At the r²SCAN+rVV10 level, a Hf atom (bonded to 10 C and 2 Cl, and to 2 Co of the surface) of intact adsorbed HfCp2Cl2 on bare Co(0001) surface (adsorption density 1.19 nm⁻²) shows a height relative to the topmost heavy atom of the surface before adsorption of 2.9 angstrom.

According to r²SCAN+rVV10, a C atom (in C5O5W; bonded to O and W; C-O 1.15 Å, C-W 1.96 Å) of the adsorbed product of the step W(CO)6 → W(CO)5* + CO on (101) face of alpha-cristobalite SiO$_{2}$ carrying 4.9 hydroxyls per square nanometre as single silanols (adsorption density 0.61 nm⁻²) (remark: the product may have lower forms) has a height relative to the topmost heavy atom of the surface before adsorption of 3.8 angstrom.

According to r²SCAN+rVV10, a C atom (bonded to 2 H and 2 C; one of 2 alike) of intact adsorbed (benzene)(1,3-cyclohexadiene)ruthenium on clean RuAl(110) slab (adsorption density 1.00 nm⁻²) (remark: partly dissociated, with a bond stretched by over 18%; at best metastable, as a reacted form is lower) has a height relative to the topmost heavy atom of the surface before adsorption of 3.1 angstrom.